First-principles data

Within PBEsol, Rh (fcc) sigma-3 (112)[1-10] symmetric tilt grain boundary containing Zn (solute concentration at the boundary of 1 atom/0.71 nm²) (remark: only its sign in r2SCAN was checked against measurements) is found to have a Rice-Wang change in work of separation per solute atom, solute at its most stable site on either fracture surface (negative if embrittling) of -0.75 eV.

adsorbed CHCHCHCHCCHCH splitting into adsorbed CHCHCHCHC and C2H2 on the η2-CuAl(001) slab (Al/Cu-terminated, axes b < c < a) was studied in r2SCAN+rVV10//rev-vdW-DF2 (remark: not checked against measurements), where its reaction energy relative to isolated adsorbed species, without coadsorbate interactions equals 0.52 eV.

A nitrogen atom occupying an oxygen lattice site in MgO [Fm-3m] (overall spin moment 1 μB when the defect charge is +4, 0 μB when it is +3) was studied in HSE06 (remark: it has rearranged away from the named sites; an unsure charge correction; such barriers missed their lab check, and real ones can be far lower), where its classical barrier for hole capture at charge state +3 (configuration-coordinate diagram) equals 0.31 eV and its ΔE_b for h⁺ capture (Marcus), initial charge state +3 equals 0.30 eV.

Within HSE06, a near-interface V_C at the polar faces of 4H-SiC under nitrided SiO2 (3.2 Å into the 4H-SiC from interface 2, the C face, (000-1), of 4H-SiC against nitrided SiO2, at a site bonded to 4 Si) (remark: one site in one model; the carrier is trapped on other atoms nearby; involves a charge that breaks a bond of the interface's own) is found to have a total spin moment in charge state +1 of 1 μ_B, a shortest Si-Si distance across the vacancy in charge state +1 of 3.10 Å and a max. Hirshfeld spin per atom (C, q = +1) of 0.59 μ_B.

Within r2SCAN-D4/SMD//B3LYP-D4, the reaction of the HF2⁻ anion with Sn(OH)3–OSn(OH)3 (model compound for SnO2) that cleaves the Sn–O linkage in water (1 M etchant, 2 more waters treated explicitly, bond from the metal to the incoming group forms first) (remark: this method missed its lab check; includes the metal's uptake of water; the metal may hold too few waters; forms with a further bridge, which can be much lower, were left out) is found to have a G_rel of the product complex (25 °C, reference: infinitely separated reactants) of -115.6 kJ mol⁻¹.

Within RPBE ΔSCF on r2SCAN+rVV10 geometries, a Cl atom (bonded to Si, and to W of the surface; one of 3 alike) of intact adsorbed SiCl4 on clean W(110) surface (adsorbate coverage of 0.88 per nm²) (remark: its lab check passed, but had no case like this; at best metastable, as a reacted form is lower) is found to have a Cl 2p3/2 binding energy (referenced to the Fermi level, calibrated to one measured line) of 200.63 eV.

the gas-phase oxidative addition RhCl3 + H2O → RhH(OH)Cl3 was studied in ωB97X-D3(BJ) (remark: a ground state's spin is unsure), where its Hirshfeld stockholder charge of the first reactant's rhodium atom equals 0.47 e.

the reaction CHCCH2O* → CHCCHO* + H* on Co(0001) was studied in RPBE//rev-vdW-DF2, where its activation energy from the adsorbed reactant equals 0.62 eV.

Within r²SCAN, hydrogen interstitial close to the amorphous HfO2/amorphous In2O3 interface (0.6 Å inside a-In2O3 from interface 1, coordinated by 1 O (q = +1) or by 2 Hf and 1 In (q = -1), E_F = E_V of a-In2O3, H2 molecule reference) (remark: one site in one model; not checked against measurements) is found to have a formation energy (q = 0) of 2.28 eV and a formation energy (q = -1) of 2.84 eV.

the aqueous reaction B(NH2)2(NHB(OH)(NH2)) + H3PO4 → B(NH2)3 + P(O)(OH)2(OB(OH)(NH2)) (undissociated molecules at 1 mol/L in pure water, no explicit solvent) was studied in r2SCAN-D4/SMD//B3LYP-D4 (remark: checked against only a few measurements), where its ΔG of reaction (25 °C) equals -31.9 kJ mol⁻¹.

The band of the rock of CH3 bonded to Si (mixed with the antisymmetric Si-C stretch of CH3 bonded to Si; the 3rd highest in wavenumber of 3 such; 2 modes per cell) at the reacting site before the step O-SiMe3* + TiCl4 → O-TiCl3* + SiMe3Cl (earlier: SiMe3(NMe2) binds at O-H and loses NMe2 as HNMe2) on surface-hydroxylated α-Al2O3(0001) with bridge-bonded OH at an areal density of 15.3 nm⁻² (1.4 nm² per periodic cell) was studied in r2SCAN+rVV10 (remark: not checked against measurements), where its IR intensity per cell with the field normal to the surface equals 7.8 km/mol.

Within PBEsol on HSE06 geometries, the carbon–carbon complex (C_i–C_Si) in 4H-SiC (4H polytype, charge -1, spin 1/2, on the quasi-cubic site of Si, about Cs symmetry, nucleus: C with 3 C at 1.43 to 1.58 Å, part of the defect, 1.43 Å from the atom with the most spin) is found to have an isotropic ¹³C hyperfine coupling constant of -10.5 MHz, a dipolar ¹³C hyperfine coupling constant T (A∥ = a_iso + 2T) of -0.73 MHz and a spin density integrated over the atom's Voronoi cell of 0.004 electrons.

The band of the rock of CH3 bonded to Pt (the lower in wavenumber of 2 such; one mode per cell) at the reacting site after the step Pt(MeCp)Me3 → Pt(MeCp)Me2* + Me* on clean Mo(110) surface (1.1 nm² per periodic cell) was studied in r2SCAN+rVV10 (remark: such values missed their lab check in r2SCAN+rVV10; other bonds also changed, which the equation doesn't show; the product may have lower forms), where its vibrational frequency in the harmonic approximation equals 697 cm⁻¹ and its harmonic frequency of the deuterated isotopologue (D replacing H) equals 525 cm⁻¹.

Within rev-vdW-DF2, H elimination from SiHN(C(CH3)(NCH(CH3)2))(CH(CH3)2)* on Ni/Si-terminated NiSi(010), lattice axes ordered b < a < c, yielding SiN(C(CH3)(NCH(CH3)2))(CH(CH3)2)* + H* (remark: this method missed its lab check) is found to have an activation energy from the adsorbed reactant of 0.62 eV.

amorphous InGaZnO4 with one O atom replaced by F (substituting an O whose pristine bonds were Ga 1.92 Å, Zn 2.00 Å, Ga 2.11 Å, In 2.25 Å) was studied in DD-PBE0 (remark: a learned potential made the glass; not checked against measurements; one site in one model), where its Fermi level, counted upwards from the conduction band minimum, at which the ion takes two electrons and parts into a neutral O vacancy and a distant ion (charge +1) equals 0.48 eV.

A magnesium interstitial in Si-I (charge +1, spin 1/2, about Td symmetry, nucleus: Si with 4 Si at 2.36 Å, 4.73 Å from the atom with the most spin, mean of 4 alike) was studied in PBEsol on HSE06 geometries (remark: probably depends on the cell's size; sensitive to the k-mesh; the isotropic part lacks core polarization), where its ²⁹Si Fermi contact term equals -27.1 MHz and its anisotropic part b of the silicon-29 hyperfine interaction (where A∥ = a + 2b) equals -0.26 MHz.